compound, case, theory, remark, surface stress along the 5.23 Å cell edge (tensile positive) [N/m], in-plane surface stress normal to the 5.23 Å lattice vector (positive = tensile) [N/m], magnitude of the surface stress fxy (x along the 5.23 Å cell edge) [N/m]
a free-standing (101) film of 8 cation layers cut from monoclinic (P21/c) ZrO2, with 3 H2O taken up on each face per 42 Å² cell, r2SCAN+rVV10, not checked against measurements, 1.32, -0.91, 0.02